First-principles data

* ZrZn<sub>2</sub>Sb (No. 119): PET-OMAD-S (machine-learned potential) enthalpy of formation -0.34 eV/atom
* Ti<sub>4</sub>AlN<sub>3</sub> MAX phase: BLYP (remark: doubtful: it includes the strain energy of another functional's geometry) enthalpy of formation -1.59 eV/atom
* Ca<sub>2</sub>ScBiO<sub>6</sub> (No. 225): LDA enthalpy of formation -2.63 eV/atom
* PtAg<sub>15</sub> (No. 187): HSE06 enthalpy of formation 0.00 eV/atom
* Cs<sub>2</sub>Ge<sub>2</sub>Se<sub>5</sub> (No. 14): PBEsol+D3 (remark: doubtful: it includes the strain energy of another functional's geometry) enthalpy of formation -0.70 eV/atom
* Co3GeTe2 (P63/mmc): r²SCAN+rVV10 enthalpy of formation -0.06 eV/atom
* LuGeNO<sub>2</sub> (No. 74): r2SCAN enthalpy of formation -1.97 eV/atom
* MgVF5 (C2/c): r2SCAN enthalpy of formation -3.45 eV/atom